Computed values

monoclinic HfO2(-111) bearing 2.3 terminal OH and 2.3 bridging OH per nm² (hydroxylated), reaction O-H* + O-SiH(NMe2)2* → (O)2SiH(NMe2)* + HNMe2 (later ligand exchange; following O-H* + SiH(NMe2)3 → O-SiH(NMe2)2* + HNMe2; the grafted Si is bonded to one O of the surface), 1.31 nm² supercell by RPBE//r2SCAN+rVV10 (remark: not checked against measurements; other bonds change too; the by-product is still bonded) → reaction energy to the adsorbed products, before desorption 0.92 eV
c-boron nitride, vanadium on the B site, charge +1, spin 1/2, about D2d symmetry, nucleus: N with 3 B at 1.55 to 1.57 Å and 1 V at 1.79 Å, 1.79 Å from the atom with the most spin, mean of 4 alike by PBEsol on HSE06 geometries (remark: not a gapped ground state in this method) → isotropic part of the nitrogen-14 hyperfine tensor -3.63 MHz, dipolar hyperfine coupling T of ¹⁴N (A∥ = A_iso + 2T) 0.75 MHz, C_Q(¹⁴N) -1.29 MHz, N↑ − N↓ in the atom's Voronoi cell 0.006 electrons
Al(C2H5)2I* dissociating to Al(C2H5)I* + C2H5* on Al/Cu-terminated θ-CuAl2 (101) by r2SCAN+rVV10//rev-vdW-DF2 (remark: the same calculation in rev-vdW-DF2 missed its lab check; the barrier may be far too high, as the path may not begin at the reactant's lowest pose; no saddle was found on the path) → E_max of the proposed path vs. gas-phase reactant -1.36 eV
nickel monosilicide (NiSi) (Pnma), Cu randomly substituted for Ni, defect-to-lattice-site ratio 12.0:100, corresponding to 24% of the nickel positions by DFT (PBEsol) (remark: a cell changed shape, which a film might not allow) → N(E_F) 0.34 states/(eV atom)
alpha-quartz germanium dioxide, P on the Ge site complexed with Al on the Ge site, q = 0 by r2SCAN meta-GGA → Q_O (Bader, single atom at r = 0.6 Å from the defect centre) -1.57 e, Q_O (Bader, single atom at r = 2.1 Å from the defect centre) -1.45 e, Q_O (Bader, single atom at r = 2.3 Å from the defect centre) -1.40 e, Q_O (Bader, single atom at r = 2.6 Å from the defect centre) -1.45 e, Q_O (Bader, single atom at r = 2.7 Å from the defect centre) -1.40 e, Q_O (Bader, single atom at r = 2.8 Å from the defect centre) -1.45 e
wurtzite gallium nitride (P63mc), Mn on the Ga site complexed with Mg on the Ga site, charge +1, spin 1, about Cs symmetry, nucleus: Ga with 4 N at 1.92 to 2.03 Å, 3.2 Å from the atom with the most spin, mean of 2 alike by PBEsol on HSE06 geometries → ⁶⁹Ga quadrupolar coupling constant C_Q 23.6 MHz, N↑ − N↓ in the atom's Voronoi cell 0.010 electrons
platinum dialuminide (PtAl2) (Fm-3m), vacancy-mediated migration of Zn, on the Al sublattice, in a pair with one Al vacancy by optB86b-vdW on r2SCAN geometries (remark: the same calculation in r2SCAN missed its lab check) → activation energy of diffusion at a fixed vacancy concentration 0.89 eV
β-Ga2O3 (C2/m), P on O's site, on the O site with 3 Ga neighbours at a mean 1.91 Å, net spin 1 μB at charge 0 and 0 μB at charge -1 by HISS (remark: one charge is never the lowest (negative U); such barriers missed their lab check, and real ones can be far lower) → classical electron capture barrier at charge 0 from the configuration coordinate diagram 0.10 eV, Marcus barrier for electron capture in charge state 0 0.09 eV